Computed values

ordered Hf0.25Zr0.75Se1.5Te0.5 (P3m1, trigonal), +1.5% biaxial strain in the (0001) plane, other dimensions held
functional: rVV10
lowest optical phonon at the zone centre (negative if imaginary): 14.78 cm⁻¹